Simulation summary

uncovered (111) face of iridium, C atom (in CH3N; bonded to 3 H and N) of the adsorbed product of the step NMe2* → NMe* + CH3* (earlier: NMe2 is adsorbed alone), adsorbate coverage of 0.98 per nm² by PBEsol ΔSCF on r2SCAN+rVV10 geometries (remark: not checked against measurements; the product may have lower forms) -> core-level C 1s binding-energy shift (relative to C bonded to 3 H and N in gaseous HNMe2, after adding the adsorbate-free surface's work function) -0.78 eV
Ru (ruthenium) [P6$_3$/mmc, #194], open [1-100] step on the (0001) surface, single-layer height, without reconstruction by RPBE on rescaled PBEsol geometries (remark: the same calculation in r2SCAN+rVV10 missed its lab check) -> isolated-step energy per unit length (extrapolated from terrace widths of 4.0 to 9.4 Å) 211.0 meV/Å
acac* + CH$_3$OH* → Hacac* + CH$_3$O* on Rh(111), Hacac: acetylacetone (enol), acac: acetylacetonate by harmonic transition-state theory on rev-vdW-DF2 (remark: this method missed its lab check on barriers) -> log10 of the reverse rate constant in s⁻¹ at 300 °C, per site at unit coverages 10.3
O vacancy holding one H in amorphous Ga-Zn oxide (Ga:Zn = 1:1) by HSE06 (relaxed in HSE06) (remark: a learned potential made the glass; not checked against measurements) -> standard deviation among sites of the energy per H to fill the vacancy from gaseous H$_2$, empty vacancy at q = 0, filled vacancy at q = +1, Fermi level at the conduction band edge 0.28 eV, standard deviation among sites of the energy per H to fill the vacancy from gaseous H$_2$, empty vacancy at q = +2, filled vacancy at q = +1, Fermi level at the conduction band edge 0.56 eV